Calculated properties

Fe2Al5Ge5 (Cmcm) / PBE / largest atomic spin magnetic moment 0.910 μB